| Compound | Space group | Case | Functional | Remark | Result |
|---|---|---|---|---|---|
| bixbyite indium oxide | - | hafnium dopant on an indium site adjacent to a native oxygen interstitial (Hf(In)–O(i)), lowest-energy configuration for each charge state | HSE06 hybrid DFT | not checked against measurements | relaxation volume (charge state +1, electron reservoir at the VBM) 6.7 Å3; relaxation volume in charge state +1 with the Fermi level at the conduction band minimum 12.6 Å3; lower bound over defect orientations of the formation energy change per unit tensile biaxial strain in the (001) plane, charge +1, Fermi level at VBM -92 meV/%; upper bound over defect orientations of the formation energy change per unit tensile biaxial strain in the (001) plane, charge +1, Fermi level at VBM -45 meV/%; strain derivative of the defect formation energy for uniaxial stress along [110] (tensile strain positive), charge state +1, EF at the VBM, minimum over defect orientations -53 meV/%; maximum strain derivative of the defect formation energy over orientations, uniaxial tension along [110], charge state +1, Fermi level at the VBM -5 meV/% |
| cubic diamond (carbon) | - | substitutional beryllium impurity adjacent to a substitutional tin impurity (BeC–SnC), lowest-energy configuration for each charge state | HSE06 hybrid DFT | - | relaxation volume (charge state +1, electron reservoir at the VBM) 15.3 Å3; relaxation volume in charge state +1 with the Fermi level at the conduction band minimum 16.1 Å3; lower bound over defect orientations of the formation energy change per unit tensile biaxial strain in the (001) plane, charge +1, Fermi level at VBM -819 meV/%; upper bound over defect orientations of the formation energy change per unit tensile biaxial strain in the (001) plane, charge +1, Fermi level at VBM -774 meV/%; strain derivative of the defect formation energy for uniaxial stress along [110] (tensile strain positive), charge state +1, EF at the VBM, minimum over defect orientations -543 meV/%; maximum strain derivative of the defect formation energy over orientations, uniaxial tension along [110], charge state +1, Fermi level at the VBM -268 meV/% |
| hexagonal lanthanum oxide | - | germanium dopant on a lanthanum site adjacent to a native oxygen interstitial (Ge(La)–O(i)), lowest-energy configuration for each charge state | DD-r2SCAN | not checked against measurements | relaxation volume (charge state +2, electron reservoir at the VBM) 9.6 Å3; relaxation volume in charge state +2 with the Fermi level at the conduction band minimum 10.6 Å3 |
| CuAu-I ordered InGaAs2 | - | sulfur dopant on an arsenic site adjacent to a gallium vacancy (SAs–VGa), atomically ordered alloy, global-minimum geometry for each charge state q | r2SCAN meta-GGA | not checked against measurements | relaxation volume (charge state -2, electron reservoir at the VBM) -15.9 Å3; relaxation volume in charge state -2 with the Fermi level at the conduction band minimum -46.7 Å3; formation energy shift per percent of tensile biaxial (001) strain, q = -2, at EF = EV 95 meV/%; minimum strain derivative of the defect formation energy over orientations, uniaxial tension along [100] of the tetragonal cell, charge state -2, Fermi level at the VBM 34 meV/%; max. dE_f/dε over orientations (uniaxial stress ∥ [100], tetragonal cell, tensile ε > 0, q = -2, EF = E_VBM) 60 meV/% |
| 4H-silicon carbide | No. 186 | arsenic dopant on a silicon site adjacent to a vanadium dopant on a silicon site, lowest-energy configuration for each charge state | r2SCAN meta-GGA | not checked against measurements | relaxation volume (charge state +1, electron reservoir at the VBM) 5.9 Å3; relaxation volume in charge state +1 with the Fermi level at the conduction band minimum 6.3 Å3; formation energy shift per percent of tensile biaxial (001) strain, q = +1, at EF = EV -214 meV/%; strain derivative of the defect formation energy for uniaxial stress along [100] (tensile strain positive), charge state +1, EF at the VBM, minimum over defect orientations -96 meV/%; maximum strain derivative of the defect formation energy over orientations, uniaxial tension along [100], charge state +1, Fermi level at the VBM -80 meV/% |
| zinc oxide (ZnO) | - | sulfur dopant on an oxygen site (SO), lowest-energy configuration for each charge state | r2SCAN meta-GGA | not checked against measurements | Ω_rel at q = 0 11.8 Å3; dE_f/dε for biaxial strain in the (001) plane, tension positive, q = 0 -103 meV/%; strain derivative of the defect formation energy under uniaxial tension along [100], charge state 0 -27 meV/% |
| zinc-blende boron arsenide | - | tin dopant on a boron site (SnB), lowest-energy configuration for each charge state | r2SCAN meta-GGA | not checked against measurements | Ω_rel at q = 0 24.2 Å3; dE_f/dε for biaxial strain in the (001) plane, tension positive, q = 0 -326 meV/%; strain derivative of the defect formation energy under uniaxial tension along [110], charge state 0 -161 meV/% |
| monoclinic zirconia | - | carbon dopant on an oxygen site adjacent to a scandium dopant on a zirconium site (CO–ScZr), lowest-energy configuration for each charge state | DD-r2SCAN | the pair may not be bound; not checked against measurements | relaxation volume (charge state -3, electron reservoir at the VBM) 13.0 Å3; relaxation volume in charge state -3 with the Fermi level at the conduction band minimum 12.1 Å3; formation energy shift per percent of tensile biaxial (001) strain, q = -3, at EF = EV -204 meV/%; formation energy change per unit tensile strain under [100] uniaxial stress, q = -3, EF at the valence band maximum -196 meV/% |
| wurtzite GaN | P63mc | interstitial Mo, in the lowest form on its migration path | GGA-PBEsol | a rival form or path lies close; not checked against measurements | relaxation volume (charge state +2, electron reservoir at the VBM) 18.5 Å3; relaxation volume in charge state +2 with the Fermi level at the conduction band minimum 29.7 Å3 |
| monoclinic HfO2 | P21/c | C on O's site next to W on Hf's site, in its lowest form at each charge | DD-r2SCAN | not checked against measurements | relaxation volume (charge state -2, electron reservoir at the VBM) 7.7 Å3; relaxation volume in charge state -2 with the Fermi level at the conduction band minimum 5.2 Å3 |
| theta-alumina | - | nitrogen dopant on an oxygen site adjacent to a nitrogen dopant on an oxygen site (NO–NO), lowest-energy configuration for each charge state | DD-r2SCAN | not checked against measurements | Ω_rel at q = 0 3.8 Å3; dE_f/dε for biaxial strain in the (001) plane, tension positive, q = 0 -252 meV/%; strain derivative of the defect formation energy under uniaxial tension along [100], charge state 0 -128 meV/% |
| Cu2O | Pn-3m | interstitial K, in the lowest form on its migration path | r2SCAN meta-GGA | a rival form or path lies close; not checked against measurements | relaxation volume (charge state +1, electron reservoir at the VBM) 18.4 Å3; relaxation volume in charge state +1 with the Fermi level at the conduction band minimum 21.3 Å3 |
| HZO (HfZrO4) | No. 7 | gallium dopant on a hafnium site adjacent to a titanium dopant on a hafnium site (GaHf–TiHf), atomically ordered alloy, global-minimum geometry for each charge state q | DD-r2SCAN | the pair may not be bound; not checked against measurements | relaxation volume (charge state -3, electron reservoir at the VBM) 5.1 Å3; relaxation volume in charge state -3 with the Fermi level at the conduction band minimum -1.4 Å3 |
| dititanium nitride (Ti2N) | No. 136 | V_N–He complex, helium with 4 Ti in its first coordination shell | r2SCAN meta-GGA | rough, from a coarse k-mesh | relaxation volume 3.4 Å3 |
| quartz (silica) | No. 154 | magnesium dopant on a silicon site adjacent to hydrogen in an interstitial position (Mg(Si)–H(i)), lowest-energy configuration for each charge state | r2SCAN meta-GGA | not checked against measurements | Ω_rel at q = 0 23.1 Å3 |
| tantalum nitride (TaN) | No. 187 | phosphorus in an interstitial position (P(i)), stablest site, P sits on N site and the ousted N moves off-lattice, P surrounded by 1 N and 6 Ta atoms, host N shifted off lattice sites | r2SCAN meta-GGA | rough, from a coarse k-mesh | relaxation volume 20.7 Å3 |
| aluminum nitride (AlN) | - | calcium dopant on an aluminum site adjacent to a hafnium dopant on an aluminum site (CaAl–HfAl), lowest-energy configuration for each charge state | HSE06 hybrid DFT | not checked against measurements | relaxation volume (charge state -1, electron reservoir at the VBM) 22.0 Å3; relaxation volume in charge state -1 with the Fermi level at the conduction band minimum 15.0 Å3; formation energy shift per percent of tensile biaxial (001) strain, q = -1, at EF = EV -629 meV/%; strain derivative of the defect formation energy for uniaxial stress along [100] (tensile strain positive), charge state -1, EF at the VBM, minimum over defect orientations -227 meV/%; maximum strain derivative of the defect formation energy over orientations, uniaxial tension along [100], charge state -1, Fermi level at the VBM -215 meV/% |
| β-Ga2O3 | C2/m | Ca on Ga's site next to Fe on Ga's site, in its lowest form at each charge | HSE06 hybrid DFT | not checked against measurements | Ω_rel at q = 0 11.2 Å3 |
| diamond cubic Si | Fd-3m | Au on Si's site next to interstitial Na, in its lowest form at each charge | DD-r2SCAN | the spin is unsure | Ω_rel at q = 0 16.0 Å3; minimum dE_f/dε over defect orientations for biaxial tensile strain in the (001) plane, charge state 0 -288 meV/%; biaxial strain coefficient of the defect formation energy ((001) plane, tensile positive), highest value over all orientations, charge state 0 -44 meV/%; strain derivative of the defect formation energy for uniaxial stress along [110] (tensile strain positive), charge state 0, minimum over defect orientations -140 meV/%; dE_f/dε for uniaxial stress ∥ [110] (ε > 0 in tension, q = 0, max. over orientations) -20 meV/% |
| V | Im-3m | Cl trapped at a vacancy, Cl next to 10 V | r2SCAN meta-GGA | run without spin, though r2SCAN would give the crystal moments; rough, from a coarse k-mesh | relaxation volume 1.5 Å3 |
| trimolybdenum silicide (Mo3Si) | No. 223 | V_Si–Ar complex, argon with 12 Mo in its first coordination shell | r2SCAN meta-GGA | rough, from a coarse k-mesh | relaxation volume 7.3 Å3 |
| sinoite (disilicon dinitride oxide) | - | vanadium in an interstitial position, ground-state configuration along the migration path | GGA-PBEsol | a rival form or path lies close; not checked against measurements | relaxation volume (charge state +2, electron reservoir at the VBM) -11.3 Å3; relaxation volume in charge state +2 with the Fermi level at the conduction band minimum 9.4 Å3 |
| HfSiO4 | I41/amd | interstitial Zr, in the lowest form on its migration path | r2SCAN meta-GGA | not checked against measurements | relaxation volume (charge state +2, electron reservoir at the VBM) 15.9 Å3; relaxation volume in charge state +2 with the Fermi level at the conduction band minimum 23.9 Å3 |
| beta-silicon nitride | - | titanium dopant on a silicon site adjacent to a nitrogen vacancy (TiSi–VN), lowest-energy configuration for each charge state | HSE06 hybrid DFT | not checked against measurements | Ω_rel at q = 0 1.3 Å3 |
| MgO | Fm-3m | Li on Mg's site next to Ti on Mg's site, in its lowest form at each charge | HSE06 hybrid DFT | not checked against measurements | Ω_rel at q = 0 0.6 Å3 |
| cadmium telluride (CdTe) | - | phosphorus dopant on a tellurium site adjacent to hydrogen in an interstitial position (P(Te)–H(i)), lowest-energy configuration for each charge state | HSE06 hybrid DFT | not checked against measurements | Ω_rel at q = 0 -3.1 Å3; dE_f/dε for biaxial strain in the (001) plane, tension positive, q = 0 5 meV/%; strain derivative of the defect formation energy for uniaxial stress along [110] (tensile strain positive), charge state 0, minimum over defect orientations -3 meV/%; dE_f/dε for uniaxial stress ∥ [110] (ε > 0 in tension, q = 0, max. over orientations) 8 meV/% |
| zirconium silicate (ZrSiO4) | No. 141 | fluorine dopant on an oxygen site adjacent to an oxygen vacancy (FO–VO), lowest-energy configuration for each charge state | DD-r2SCAN | not checked against measurements | relaxation volume (charge state +3, electron reservoir at the VBM) 5.1 Å3; relaxation volume in charge state +3 with the Fermi level at the conduction band minimum 18.0 Å3; formation energy shift per percent of tensile biaxial (001) strain, q = +3, at EF = EV -111 meV/%; strain derivative of the defect formation energy for uniaxial stress along [100] (tensile strain positive), charge state +3, EF at the VBM, minimum over defect orientations -91 meV/%; maximum strain derivative of the defect formation energy over orientations, uniaxial tension along [100], charge state +3, Fermi level at the VBM -14 meV/% |
| calcium fluoride (CaF2) | No. 225 | gallium in an interstitial position (Ga(i)), ground-state configuration along the migration path | HSE06 hybrid DFT | depends on the cell's size; not checked against measurements | relaxation volume (charge state +3, electron reservoir at the VBM) 34.7 Å3; relaxation volume in charge state +3 with the Fermi level at the conduction band minimum 71.3 Å3 |
| indium phosphide (InP) | - | beryllium dopant on an indium site adjacent to a tin dopant on an indium site (BeIn–SnIn), lowest-energy configuration for each charge state | HSE06 hybrid DFT | - | Ω_rel at q = 0 -25.1 Å3; minimum dE_f/dε over defect orientations for biaxial tensile strain in the (001) plane, charge state 0 99 meV/%; biaxial strain coefficient of the defect formation energy ((001) plane, tensile positive), highest value over all orientations, charge state 0 105 meV/%; strain derivative of the defect formation energy for uniaxial stress along [110] (tensile strain positive), charge state 0, minimum over defect orientations 48 meV/%; dE_f/dε for uniaxial stress ∥ [110] (ε > 0 in tension, q = 0, max. over orientations) 52 meV/% |
| cubic scandium oxide | - | magnesium dopant on a scandium site adjacent to a magnesium dopant on a scandium site (MgSc–MgSc), lowest-energy configuration for each charge state | HSE06 hybrid DFT | the pair may not be bound; not checked against measurements | relaxation volume (charge state -2, electron reservoir at the VBM) -0.4 Å3; relaxation volume in charge state -2 with the Fermi level at the conduction band minimum -3.0 Å3; lower bound over defect orientations of the formation energy change per unit tensile biaxial strain in the (001) plane, charge -2, Fermi level at VBM 2 meV/%; upper bound over defect orientations of the formation energy change per unit tensile biaxial strain in the (001) plane, charge -2, Fermi level at VBM 10 meV/%; strain derivative of the defect formation energy for uniaxial stress along [110] (tensile strain positive), charge state -2, EF at the VBM, minimum over defect orientations -5 meV/%; maximum strain derivative of the defect formation energy over orientations, uniaxial tension along [110], charge state -2, Fermi level at the VBM 11 meV/% |
| rhombohedral lanthanum aluminate | No. 167 | nitrogen dopant on an oxygen site adjacent to an aluminum vacancy (NO–VAl), lowest-energy configuration for each charge state | HSE06 hybrid DFT | rough, as the host's stress is far from linear; the pair may not be bound; not checked against measurements | relaxation volume (charge state -3, electron reservoir at the VBM) 11.7 Å3; relaxation volume in charge state -3 with the Fermi level at the conduction band minimum 16.1 Å3 |
| wurtzite beryllium oxide | - | magnesium dopant on a beryllium site adjacent to a beryllium vacancy (MgBe–VBe), ground-state configuration along the migration path | r2SCAN meta-GGA | a rival form or path lies close; not checked against measurements | relaxation volume (charge state -2, electron reservoir at the VBM) 13.7 Å3; relaxation volume in charge state -2 with the Fermi level at the conduction band minimum -2.1 Å3 |